DFT results

transition-state theory on r2SCAN+rVV10 run on single In atom adsorbed on Ru(0001) with a monolayer of H in the fcc hollow sites (remark: this method missed its lab check on barriers) finished: k_hop per path along the easiest direction (T = 25 °C) = 5.5e+10 s⁻¹
ωB97M-V/C-PCM//B3LYP-D4 run on Si–N bond cleavage by HF together with H₃O⁺ in the silicon nitride cluster model SiF₃-NHSiF₃ in aqueous solution, 3 further explicit waters, etchant at 1 mol/L, its parts already together, associative path (remark: this method missed its lab check) finished: free energy of the pre-reaction complex with respect to the isolated reactants at 25 °C = 38.4 kJ/mol, ΔG for forming the first intermediate, an adduct, from the separate reactants at 25 °C = 44.3 kJ/mol, ΔG of TS2 vs. separated reactants (H transfer, 25 °C) = 37.8 kJ/mol, G(INT2, adduct) − G(separated reactants) at 25 °C = 10.7 kJ/mol, ΔG‡ for Si-N bond cleavage via TS3 measured from the separated reactants at 25 °C = 2.9 kJ/mol